DFT results

formula; symmetry; system; method; remark; result
CaV₂O₅ (calcium vanadium oxide); No. 59; scandium replacing vanadium, 1 in 8; BEEF-vdW; doubtful: the moment doesn't fit the electron count, so bands are partly filled on this k-mesh; "total magnetic moment per cell 0.647 μ_B; largest on-site spin moment 0.914 μ_B"
Mg₂ScNbO₆ (magnesium scandium niobium oxide); No. 146; hafnium replacing niobium, 1 in 4; r2SCAN+D3(BJ); -; "total magnetic moment per cell 1 μ_B; largest on-site spin moment 0.175 μ_B"
wolframite-type MgMoO₄; -; scandium replacing magnesium, 1 in 4; DFT (PBEsol); -; "total magnetic moment per cell 1 μ_B; largest on-site spin moment 0.320 μ_B"
CaPS₃; -; carbon replacing phosphorus in a sheet, 1 in 6; N12-SX; -; total magnetic moment per cell 1 μ_B
Ba₃Rh₂BiO₉ (barium rhodium bismuth oxide); No. 164; neutral rhodium vacancy, 30-atom cell; optB88-vdW; doubtful: the moment doesn't fit the electron count, so bands are partly filled on this k-mesh; "total magnetic moment per cell 6.566 μ_B; largest on-site spin moment 1.296 μ_B"
Fe₂NiTe₂ (iron nickel telluride); -; gallium replacing iron in a sheet, 1 in 8; DFT (PBEsol); doubtful; total magnetic moment per cell 16.52 μ_B
NaH₄O₂I; No. 2; selenium replacing iodine, 1 in 6; DFT (PBEsol); -; "total magnetic moment per cell 1 μ_B; largest on-site spin moment 0.414 μ_B"
1:2 ordered perovskite Ba₃CaTa₂O₉; -; tungsten replacing tantalum, 1 in 6; r2SCAN+rVV10; -; "total magnetic moment per cell 1 μ_B; largest on-site spin moment 0.413 μ_B"
Co8Ge3Si5; R3; neutral Co-on-Ge antisite, 64-atom cell; r2SCAN meta-GGA; doubtful: the moment doesn't fit the electron count, so bands are partly filled on this k-mesh; "total magnetic moment per cell 5.5 μ_B; largest on-site spin moment 1.951 μ_B"
In₂S₂Te; No. 109; phosphorus replacing sulfur, 1 in 12; r2SCAN+D3(BJ)-ATM; doubtful: the moment doesn't fit the electron count, so bands are partly filled on this k-mesh; "total magnetic moment per cell 0.556 μ_B; largest on-site spin moment 0.140 μ_B"
ordered W₀.₅Mo₀.₅STe; No. 160; bismuth replacing molybdenum, 1 in 4; DFT (PBEsol); doubtful: the moment doesn't fit the electron count, so bands are partly filled on this k-mesh; "total magnetic moment per cell 0.545 μ_B; largest on-site spin moment 0.088 μ_B"
Mn6B2Si; Immm; Ni substituting for Mn (3-fold site), 1 in 24; HSEsol; doubtful: the cells may be in different spin or electronic states, so their differences needn't come from the stated change; total magnetic moment per cell 63.57 μ_B